ScInO$_3$ [R3], neutral indium vacancy (VIn) (site 2 of 2), 40-atom host supercell | WC | net μ$_{spin}$ per cell 3 Bohr magnetons | largest atomic spin magnetic moment 0.720 Bohr magnetons
Ba4S3O [P-43m] | BEEF-vdW | compression modulus 31 GPa
CuSbF$_6$ [Fm$\bar{3}$m], neutral interstitial copper (Cu$_{\mathrm{i}}$), pure-element reservoirs, 32-atom supercell | PBEsol | defect formation energy 2.1 eV
NdZnAsO (101) surface [P4/nmm], 3.6-Å-thick slab | PBEsol | γ$_{surf}$ 0.7 J/m^2
Mn$_3$Si [Fm$\bar{3}$m] | PBEsol+DMFT | largest paramagnetic-state d-shell local moment at long times 2.232 Bohr magnetons | largest instantaneous d-electron local moment 2.703 Bohr magnetons
SrO$_2$, (100)-oriented film, approximately 10 Å thick, with S on the outermost O sites | HSE06 | electron affinity (EA) 2.7 eV
TaPtS$_2$Se$_2$ [Cm], free-standing 2D crystal, 3 layers thick | HSE12s | electronic density of states near the Fermi level (within about 0.2 eV) 0.506 states/eV per atom
La3AgAl3Ge2 [P31m], neutral Ge vacancy, 27-atom cell | LDA | electronic density of states near the Fermi level (within about 0.4 eV) 0.494 states/eV per atom
Ge2SbS3 [P-1], Te substituting for Sb, 1 in 6 | HSE06 (remark: doubtful: it includes the strain energy of another functional's geometry) | substitution energy E$_{sub}$ 0.6 eV
Hf$_4$RhPd [Cmmm] | PBEsol (remark: without LO-TO splitting) | highest optical phonon frequency at Γ 175 cm⁻¹
Mg3ZnO4 [P4/nmm], (100) surface, 7.5 Å film | HSE06 | mean nearest-neighbour distance 2.035 angstrom | z$_{max}$ − z$_{min}$ of the slab's atomic positions 5.947 angstrom | minimum atomic pair distance r$_{min}$ 1.985 angstrom
FeCo$_5$ (010) surface [Cmmm], 15.8-Å-thick slab | r2SCAN | electronic density of states near the Fermi level (within about 0.2 eV) 0.658 states/eV per atom | largest atomic spin magnetic moment 2.933 Bohr magnetons
V$_2$NbMoS$_8$ [Imm2], titanium dopant on a vanadium site (Ti$_{\mathrm{V}}$), substitution level 1/4 | PET-OMat-S (machine-learned potential) (remark: doubtful: it includes the strain energy of another functional's geometry) | substitution energy E$_{sub}$ -0.6 eV
MnFeCoNi [I$\bar{4}$m2], aluminum dopant on a nickel site (AlNi), 12.5% Al doping | r2SCAN | electronic density of states near the Fermi level (within about 0.4 eV) 0.925 states/eV per atom | spin polarization near the Fermi level -38.02 % | net μ$_{spin}$ per cell 63.83 Bohr magnetons | largest atomic spin magnetic moment 3.244 Bohr magnetons
MgO2 [Pa-3], (110) surface, 3.4 Å film | r2SCAN+D3(BJ)-ATM | electron affinity (EA) 2.6 eV
TiPtSi [P6$_3$mc], zinc dopant on a platinum site (ZnPt), substitution level 1/12 | r2SCAN | lattice constant a 4.123 angstrom | c 6.218 angstrom | average of the 7 shortest interatomic distances from the doping site 2.577 angstrom | relative change in volume per atom -0.675 %